Simulation summary

r2SCAN+rVV10 run on LiTiPdAl (space group F4̄3m) finished: average volume per atom = 14.2 Å3/atom
r2SCAN+rVV10 run on LiH₅TeO₆ (space group P1) finished: average volume per atom = 8.2 Å3/atom